Formula, Symmetry, System, Method, Remark, Result
In2CuCa, Cmcm, at 2 GPa, PET-OMat-S (machine-learned potential), -, min. optical phonon freq. at Γ (imag. as negative) 68.59 cm^-1
RuLi3, P6_3/mmc, lattice fixed to that of Mg3Ru, r2SCAN, -, total magnetic moment per atom 0.37 Bohr magnetons per atom
RbCs2SbF6, Fm-3m, -, PBEsol, without LO-TO splitting, top zone-centre optical mode 452 cm^-1
BaSeSO6, R3, -, PET-OMAD-S+D3(BJ) (machine-learned potential), -, atomic volume 22.2 Å^3/atom
TaCu3SeS2Te, Cm, -, r2SCAN, -, theoretical density 5.904 g cm⁻³; mean NN distance 2.372 Å; unit cell dimension a 7.843 Å; lattice constant b 8.172 Å; length of lattice vector c 5.640 Å; lattice parameter β (conventional cell) 91.71 degrees
InKS, P2_1/m, -, PBEsol, doubtful, static k value 16.0
TaMoCN, P31m, -, PBEsol, without LO-TO splitting, top zone-centre optical mode 777 cm^-1
Ga2Al2P3As, P3m1, -, PBEsol, -, formation energy per atom -0.45 eV per atom